Within PBE, ordered Mn₂RuSi₀.₅Ge₀.₅ in P4̄m2, No. 115 (remark: doubtful: the average over energy may be far from the value at the Fermi level itself, and can even change the other way) is found to have a DOS spin polarization near E_F of 77.07 %. The (11-20) surface of PtSeTe in P3m1 (9.8 Å film) was studied in PBEsol, where its mean NN distance equals 2.496 angstrom, its film thickness (nucleus to nucleus) equals 7.502 angstrom and its separation of the closest pair of atoms equals 2.429 angstrom.